Calculated properties

[r2SCAN+rVV10] PtMnSe4 (space group P2/m) (remark: not the ground state): ρ_calc = 7.387 g/cm3, nearest-neighbor distance averaged over all atoms = 2.506 angstrom, lattice constant a = 5.506 angstrom, cell length b = 3.663 angstrom, lattice constant c = 6.308 angstrom, conventional-cell β = 90.45 degrees
[PET-MAD-S 1.6 (machine-learned potential)] GaAlB2N4 (space group Cm): incompressibility = 274 GPa
[PET-OMAD-S (machine-learned potential)] BeCd3Te4 (space group I-42m): incompressibility = 43 GPa
[WC+SOC] LaCuAu2 (space group I4/mmm): DOS near EF (about ±0.2 eV) = 0.415 states/eV per atom, average Fermi velocity = 6.210 10⁵ m/s
[WC] Zr2WSi2 (space group P4/mbm): DOS near EF (about ±0.2 eV) = 0.344 states/eV per atom
[DFT (LDA)] Au4Al (space group I4/m): DOS near EF (about ±0.4 eV) = 0.277 states/eV per atom
[r2SCAN+D3(BJ)] 1T-niobium diselenide, +0.75% uniaxial strain along [1-100]: DOS near EF (about ±0.2 eV) = 0.608 states/eV per atom, average Fermi velocity = 4.490 10⁵ m/s, elastic strain energy = 0.331 meV/atom, uniaxial stress σ (positive in tension) = 0.868 GPa
[DFT-PBEsol] PdNiSi2 (space group Pmn21) (remark: without LO-TO splitting): top zone-centre optical mode = 435 1/cm
[PET-OMAD-S (machine-learned potential)] Ni5Al3 (space group Cmmm) (remark: without LO-TO splitting): top zone-centre optical mode = 400 1/cm
[DFT-r2SCAN] MgCdSTe (space group R3m), +1% biaxial strain in the (0001) plane: elastic strain energy = 1.347 meV/atom, avg. in-plane stress (+ = tension) = 0.837 GPa
[vdW-DF2] TaW2MoN4 (space group Pmm2): DOS near EF (about ±0.2 eV) = 0.499 states/eV per atom
[DFT-HSE06] Au2ZnGeS4 (space group I-42m), on the lattice of Ag2ZnGeS4: calculated bandgap energy = 0.69 eV